Calculated properties

| compound | symmetry | system | method | result |
|---|---|---|---|---|
| Sn16Pt16S15 | R3 | temperature: 300 | Boltzmann equation in r2SCAN | average lattice thermal conductivity at 300 K (r2SCAN) 5.23 W/m-K; lowest directional κL at 300 K (r2SCAN, phonon BTE) 4.79 W/m-K; κL,max/κL,min at 300 K (r2SCAN, BTE) 1.28; average frequency-normalised phonon broadening at 300 K at the r2SCAN level 0.5 %; wave-like tunneling fraction of the lattice thermal conductivity at 300 K from the Boltzmann transport equation with r2SCAN 2.85 % |
| Cs2CuVTe3S | P-1 | - | r2SCAN meta-GGA | ρ 4.53 g/cm³; E_compound − E_competing phases 14 meV per atom; cohesive energy of the solid 3.36 eV per atom |